Computed values

Crystal & Symmetry & Functional & Remark & Energy of mixing ΔE$_{mix}$ (reference states: CaF$_2$ and MgF$_2$, both in space group Fm$\bar{3}$m) [meV per atom] \\
\hline
Ca$_3$MgF$_8$ & Pm$\bar{3}$m, no. 221 & MACE-MPA-0 (machine-learned potential) & doubtful: the cell and its end members may not have kept one structure & 32.10 \\
CaMg$_3$F$_8$ & Pm$\bar{3}$m, no. 221 & LDA & doubtful: it includes the strain energy of another functional's geometry & 36.02 \\
CaMgF$_4$ & P4/mmm, no. 123 & PET-OMAD-S (machine-learned potential) & doubtful: the cell and its end members may not have kept one structure & 38.31 \\